| Crystal | Space group | System | Method | Remark | Result |
|---|---|---|---|---|---|
| adsorbate-free GaP(110) | - | reaction As (adatom) + P (top layer) → As (top layer) + P (adatom) (an adatom's exchange into the top layer), slab model with a 1.25 nm² lateral cell | rev-vdW-DF2//r2SCAN+rVV10 | not checked against measurements; a lower path may exist | barrier height 1.10 eV; reverse activation energy 0.67 eV |
| 4H-carborundum | - | As(Si)–Vac(Si) center, 4H polytype, charge -2, spin 1/2, on the quasi-cubic site of Si and the quasi-cubic site of Si, about C1 symmetry, nucleus: C with 4 Si at 1.88 to 1.90 Å, 2.91 Å from the atom with the most spin | r2SCAN on HSE06 geometries | in a test radical the isotropic part was over 25% off the all-electron value | isotropic HFCC for ¹³C 19.4 MHz; dipolar part of the ¹³C hyperfine interaction, (A∥ − A_iso)/2 5.83 MHz |
| Si(100)-(2×1), with one H on each dimer atom | - | reaction Si-H* + B2H6 → Si-B2H5* + H2, 1.18 nm² cell | optB88-vdW//r2SCAN+rVV10 | r2SCAN+rVV10 missed its lab check on barriers; a lower path may exist; other bonds change too | surface reaction barrier starting from the adsorbed state 1.54 eV; saddle-point energy relative to the isolated reactants 1.26 eV |
| α-cristobalite SiO2(101) surface with 4.9 single silanols/nm² | - | etch step (*O)3SiBr + HCl(g) → (*O)3SiCl + HBr(g) (HCl replacing Br), simulation box with 1.63 nm² in-plane area | RPBE//r2SCAN+rVV10 | r2SCAN+rVV10 missed its lab check on barriers | E_act (adsorbed reactants → TS) 1.99 eV; ΔE_TS vs. isolated reactants 1.86 eV; ΔE‡_rev (adsorbed products → TS) 1.96 eV |
| the reactant complex of the gas-phase ligand exchange Ni(CH2CHCH2)2 + AlCl3 → Ni(CH2CHCH2)Cl + Al(CH2CHCH2)Cl2 | - | singlet | PW6B95-D3(BJ)//ωB97X-D3(BJ) | not checked against measurements | H_rel (298 K, separated reactants as zero) -77.5 kJ/mol |
| L12 Al3Sc(111) / 6 atomic planes of rock-salt TiN(001) / L12 Al3Sc(111) junction | - | bottom layer first, surface-cell ratio 3:10:3, strain ≤ 2.3%, close-packed directions parallel, both leads aligned | LAK + Landauer transport | the same calculation in r2SCAN missed its lab check on sharp joins of pure metals; an idealized interface | specific resistance 4.72 fΩ m²; electron reflection coefficient R (mean) 71.9 %; specific Landauer conductance (per unit area) 0.1522 ×10¹⁵ S/m² |
| antipolar orthorhombic (Pbca) Hf0.5Zr0.5O2 with Gd on 12.5% of the cation sites, Ti on 6.25% of the cation sites and compensating vacancies on 3.12% of the O sites | - | stress-free, one quasi-random Hf13Zr13Gd4Ti2O62 cell | HSE06 on r2SCAN+rVV10 geometries | not checked against measurements; 4f levels left out | calculated bandgap (counting any defect levels) 4.43 eV |
| molybdenum monophosphide | P-6m2, #187 | freestanding 1.68 nm (10-10) film, 12-atomic-layer slab, asymmetrically terminated, topmost layer P | PBEsol on rescaled r2SCAN geometries | - | density of states at the Fermi level 0.515 states/(eV atom) |
| gaseous AsO2 | - | name: arsenic dioxide | ωB97X-D3(BJ) | - | center-to-ligand As-O separation 1.622 angstrom; O–As–O interatomic angle 126 degrees |
| hydroxylated monoclinic HfO2(-111) surface (2.3 terminal OH/nm², 2.3 bridging OH/nm²) | - | O atom (bonded to C and Al, and to Hf of the surface) of intact adsorbed AlMe2(OiPr), θ = 0.76 nm⁻² | r2SCAN on r2SCAN+rVV10 geometries | - | atoms-in-molecules (AIM) charge on O in the ground state -1.33 e; Bader charge on core-ionised O, counting the hole's positive charge -0.79 e; Bader electrons gained by the adsorbate upon core-hole creation (overestimates the charge transfer) 0.20 |
| CH3CH2CH2CH3 adsorbed on the W(110) surface | - | - | rev-vdW-DF2 | this method missed its lab check on binding energies | adsorption free energy in the harmonic approximation at 200 °C and 10 Pa 0.64 eV; adsorption free energy in the harmonic approximation at 300 °C and 10 Pa 0.87 eV; adsorption free energy in the harmonic approximation at 400 °C and 10 Pa 1.10 eV |
| SiH3SiH* → SiH3* + SiH* on Si-terminated CoSi2(111) | - | - | harmonic transition-state theory on r2SCAN+rVV10//rev-vdW-DF2 | the same calculation in rev-vdW-DF2 missed its lab check on barriers; an earlier saddle may be higher | lg(k_fwd/s⁻¹) at 200 °C 9.6; lg(k_fwd/s⁻¹) at 300 °C 10.0; lg(k_fwd/s⁻¹) at 400 °C 10.3; 300 °C reverse rate constant per site at unit coverages, log10(k/s⁻¹) 2.6 |
| InGaZnO4 | P2/m | interstitial H next to interstitial O, Ga and Zn ordered in rows, charge 0, spin 1/2, about C1 symmetry, nucleus: Ga with 4 O at 1.82 to 1.86 Å, 1.82 Å from the atom with the most spin | DD-PBE0 on HSE06 geometries | this charge is never the stable one; the isotropic part lacks core polarization | isotropic hyperfine parameter a(⁶⁹Ga) -72.2 MHz; axial hyperfine coupling constant b of ⁶⁹Ga (with A∥ = a + 2b) 2.81 MHz |
| gas-phase dissociative ionization e⁻ + Co(allyl)(CO)3 → Co(CO)3 + allyl⁺ + 2 e⁻ | - | - | r2SCAN-D4//ωB97X-D3(BJ) | not checked against measurements; the double hybrid and the other functionals disagree | 0 K thermochemical threshold energy 10.70 eV |
| Lu3Os | Pnma, #62 | r²SCAN meta-GGA geometry, axes labelled b, a, c from longest to shortest | DFT-PBEsol | - | areal ballistic conductance for transport normal to the (111) plane 0.229 ×10¹⁵ S/m² |
| gaseous Zr(MeCp)2⁺ | - | doublet, cation of: bis(methylcyclopentadienyl)zirconium | ωB97X-D3(BJ) | - | zero-point vibrational energy 6.147 eV |
| boron nitride | F-43m, #216 | under (111)[-1-12] shear, all other stress components relaxed | RPBE | - | shear stress (true) at 1.4% applied shear strain 4.74 GPa; shear stress (true) at 3.5% applied shear strain 12.1 GPa; shear stress (true) at 7% applied shear strain 24.9 GPa; shear stress (true) at 10.5% applied shear strain 38.2 GPa; shear stress (true) at 14% applied shear strain 51.6 GPa; shear stress (true) at 17.5% applied shear strain 64.5 GPa |
| beta-trisilicon tetranitride | - | H(i) defect, charge -1, atom: Si with 1 H at 1.59 Å and 4 N at 1.74 to 1.85 Å, 1.6 Å from the defect | r2SCAN ΔSCF | such values missed their lab check; the frozen core may make Si's shifts 10 to 20% too large | ΔBE(Si 2p) vs. defect-free bulk -1.05 eV; initial-state contribution to the Si 2p core-level shift relative to the perfect crystal -0.89 eV; core-hole screening component of the silicon 2p XPS chemical shift vs. the defect-free crystal -0.16 eV |
| amorphous-phase HfF4 | - | reaction Hf(PMe3)* + PMe3(g) → Hf(PMe3)2* at a top Hf atom (originally bonded to 6 F), periodic surface cell, 1.39 nm² in area | ωB97M-V//r2SCAN+rVV10 | not checked against measurements; a state may be metastable; one site of one small amorphous model | reaction energy for uptake of the ligand -0.52 eV |
| bare Mo(110) | - | C atom (in C2H5; bonded to 2 H and C, and to 3 Mo of the surface) of reacted AlEt3 (split into C4H10Al (on Mo) and C2H5 (on Mo)), coverage 0.89 per nm² | r2SCAN ΔSCF on r2SCAN+rVV10 geometries | not checked against measurements; other products may be lower | core-level C 1s binding-energy shift (relative to C bonded to 2 H, C and Al in gaseous AlEt3, after adding the adsorbate-free surface's work function) 0.00 eV; initial-state part of the C 1s shift (relative to C bonded to 2 H, C and Al in gaseous AlEt3, after adding the adsorbate-free surface's work function) 3.14 eV; final-state (screening) part of the C 1s shift (relative to C bonded to 2 H, C and Al in gaseous AlEt3, after adding the adsorbate-free surface's work function) -3.14 eV |
| alpha-aluminum(III) oxide | - | Fe(Al) defect, overall spin moment 4 μB when the defect charge is +1, 5 μB when it is 0, metastable arrangement when it is +1 | HISS | - | ΔQ (+1/0) 1.44 amu^½ Å; max. atomic displacement, +1/0 0.14 angstrom |
| dimethylaminosilane on a clean iridium (111) surface | - | coverage 0.98 per nm², reacted: split into SiC2H6N (on Ir) and 3 × H (on Ir), 3 Si-H bonds opened | rev-vdW-DF2 | - | min. d(Si–Ir), adsorbate Si to surface Ir 2.31 angstrom |
| rock-salt AgF | Fm-3m | r2SCAN structure | DFT (r2SCAN) | its Fermi surface is small, so slight doping could change this greatly; it has a gap, or nearly one, in some functional, so may be no metal; the lattice has imaginary phonons at 295 K in one or more functionals | areal ballistic conductance for transport normal to the (001) plane 0.0137 ×10¹⁵ S/m²; areal ballistic conductance for transport normal to the (110) plane 0.0147 ×10¹⁵ S/m²; areal ballistic conductance for transport normal to the (111) plane 0.0148 ×10¹⁵ S/m² |
| [VO(O2)2(OH)]²⁻ dissolved in water | - | roughly pentagonal pyramidal, singlet, ligand bound by 4 O; ligand, in any protonation state: peroxide | ωB97M-V/SMD//B3LYP-D4 with 12 explicit outer waters | - | total IAO charge of the explicit outer hydration shell -0.52 e |